Calculations on the (110) Fe<sub>2</sub>NbTi<sub>3</sub> surface [P4/mmm] (slab thickness = 4.1 Å) with PBEsol yield a work function of 4.15 eV.
Calculations on a neutral missing H atom (v<sub>H</sub>) (10-fold site) in a sheet of BrH<sub>2</sub>Lu (32-atom supercell) with HSE12 yield a work function of 3.86 eV.
Calculations on the (110) surface of TiPdNiSn [F-43m] (4.4 Å film) with PBEsol yield a work function of 4.48 eV.
Calculations on the (001) Fe<sub>2</sub>Pt<sub>2</sub>V surface [C2/m] (slab thickness = 8.5 Å) with r2SCAN (remark: doubtful) yield a work function of 4.68 eV.